We ran DFT (PBEsol) on Bi2Rh2Sr(010) [P21/m] (film 9.5 angstroms in thickness) (remark: doubtful: the cells may differ in a second way, such as a distortion that only some of them made, so their differences needn't come from the stated change) and found that its work function Φ is 3.9 eV. When Nb6Ag3Hg [Amm2] is calculated with PET-MAD-S 1.6 (machine-learned potential), the formation energy from the elements is 0.1 eV atom⁻¹. We ran DFT (r2SCAN) on Cs2SnTe4Zn(100) [I-42m] (film 18.0 angstroms in thickness) and found that its surface formation energy is 0.2 J/m^2. We ran r2SCAN+SOC on Hf6In2N(0001) [P-3m1] (film 15.3 angstroms in thickness) (remark: doubtful: it includes the strain energy of another functional's geometry) and found that its surface formation energy is 1.9 J/m^2. When GeSiTi4 [P4/mcc] is calculated with DFT (PBEsol), the K0 is 144 GPa. We ran DFT (LDA) on MgNi2Sc3 [P4/mmm] and found that its average DOS within approximately ±0.2 eV of the Fermi level is 0.785 states/eV per atom. We ran vdW-DF-C09 on CaSi4Sr [P-3m1] and found that its average DOS within approximately ±0.4 eV of the Fermi level is 0.202 states/eV per atom. When Co8Si(110) [I4/mmm] (film 5.2 angstroms in thickness) is calculated with DFT (PBEsol), the work function Φ is 4.9 eV. We ran DFT (r2SCAN) on BaLaSi2Zn2(11-20) [P-3m1] (film 8.5 angstroms in thickness) and found that its surface formation energy is 1.1 J/m^2. We ran DFT (r2SCAN) on a neutral scandium vacancy defect (site 2 of 5) in AlN8Sc7 [P2/m] (32 atoms per supercell, pure elements as reference) and found that its defect formation energy is 10.3 eV. We ran r2SCAN+SOC on tellurium-site selenium in AlTe2Zr6 [P31m] (1 of 6 replaced) and found that its substitution energy E_sub is -0.5 eV. We ran DFT (r2SCAN) on molybdenum-site yttrium in AlB2-type B2Mo (1 of 8 replaced) and found that its average DOS within approximately ±0.4 eV of the Fermi level is 0.424 states/eV per atom.